Simulation summary

With r²SCAN, we obtain for the silver ruthenium chloride Ag3RuCl8 (space group #21) a mean combined spin moment of each Ru atom and the polarization it induces of 2.25 μ_B.